With DFT-PBEsol, we obtain for Ir on the Pt site (Ir$_\text{Pt}$) in AlLaPt (Pnma, #62) (substitution level 1/8) a N(E) within ~0.4 eV of E$_F$ of 0.525 states/eV per atom.

Calculations on the (100) surface of Cd3Zn2S2Te3 (Imm2) (4.3 Å film) with DFT-HSE06 yield a theoretical minimum direct band gap of 2.161 eV.

With DFT-r2SCAN, we obtain for a neutral Zn vacancy (site 3 of 3) in Sr2AuZn4Sn3 (P-4m2) (30-atom cell) an average outward displacement of the defect's nearest neighbors of -0.145 Å and a largest atomic shift in the host crystal of 0.307 Å.

Calculations on Sb on the Bi site (Sb$_\text{Bi}$) (8-fold site) in Bi$_3$CuHf$_2$ (P-4m2, #115) (substitution level 1/12) with DFT-PBEsol yield a N(E) within ~0.4 eV of E$_F$ of 0.581 states/eV per atom.